Within HSE06-D3(BJ)//r2SCAN+rVV10, the etch step H(g) → H (on the site's neighbour Si), with the surface's Si-Si parted (the first reaction of H• near the Si-Si chain bond of (*Si)(*SiH)2SiH) on H-covered Si(110) with one adatom bound to each topmost Si (lateral cell size: 1.25 nm²) (remark: its k-points omit Γ, so the gap may be too wide) is found to have a theoretical gap of the thin slab with its surface states (before the step) of 2.51 eV, a highest occupied level of the slab (before the step, relative to vacuum) of -5.54 eV, a lowest unoccupied level of the slab (before the step, relative to vacuum) of -3.03 eV and a theoretical gap of the thin slab with its surface states (with the products adsorbed) of 1.48 eV.